First-principles data

- wurtzite ZnO (space group P63mc), Mg on Zn's site next to Sn on Zn's site, charge +2: r2SCAN (remark: such values missed their lab check, which had only other elements) initial-state Zn 2p binding-energy shift from the perfect crystal (mean over 4 atoms 2.9 Å from the defect's centre) 1.04 eV, initial-state Zn 2p binding-energy shift from the perfect crystal (one atom 3.6 Å from the defect's centre) 0.63 eV, initial-state Zn 2p binding-energy shift from the perfect crystal (one atom 3.9 Å from the defect's centre) 0.79 eV, initial-state Zn 2p binding-energy shift from the perfect crystal (mean over 2 atoms 4.3 Å from the defect's centre) 0.56 eV, initial-state Zn 2p binding-energy shift from the perfect crystal (mean over 2 atoms 4.6 Å from the defect's centre) 0.54 eV
- InGaZnO4 (space group P2/m), Mg_Zn–v_Ga center, row-ordered Ga/Zn, charge state -3: r2SCAN (remark: such values missed their lab check, which had only other elements) initial-state Zn 2p binding-energy shift from the perfect crystal (one atom 2.7 Å from the defect's centre) -1.31 eV, initial-state Ga 2p binding-energy shift from the perfect crystal (one atom 2.8 Å from the defect's centre, the lower in value of 2 sorts there) -1.45 eV, initial-state Ga 2p binding-energy shift from the perfect crystal (one atom 2.8 Å from the defect's centre, the higher in value of 2 sorts there) -1.21 eV, initial-state Zn 2p binding-energy shift from the perfect crystal (one atom 2.8 Å from the defect's centre) -1.16 eV, initial-state Zn 2p binding-energy shift from the perfect crystal (mean over 2 atoms 3.6 Å from the defect's centre) -1.12 eV, initial-state Zn 2p binding-energy shift from the perfect crystal (one atom 4.3 Å from the defect's centre) -1.09 eV